Calculated properties

According to r2SCAN+rVV10, the band of the bend of OH bonded to Si (mixed with the Si-O stretch of OH bonded to Si; the lower in wavenumber of 2 such; one mode per cell) on dried a-SiO2 with strained, exposed Si and 1.4 × 10¹⁴ free OH groups per cm² (1.5 nm² per periodic cell) (remark: one small patch, and a learned potential made the glass) has a band composition (share of the assigned motion) of 73 %.